First-principles data

Q: What does DFT (r2SCAN) give for GaN (space group P63mc) doped with 2.7×10²¹ cm⁻³ In (6.25% of the Ga sublattice) (periodic impurity array (q = 0), undoped r2SCAN latt. params., site sym. 3m) (remark: not checked against measurements)?
A: The mean radius R_1 of the first coordination shell of In is 2.081 Å, the shortest nearest-neighbour bond length at the indium atom is 2.074 Å, the length of the longest bond between indium and its nearest neighbours is 2.102 Å, the magnitude of the In off-centring from the lattice site is 0.02 Å and the mean NN distance d_NN of the replaced atom (undoped host) is 1.948 Å.